Computed values

formula; space group; method; V/N [Å3/atom]
CsCu₂IBrCl; P2₁/m; r2SCAN+rVV10; 28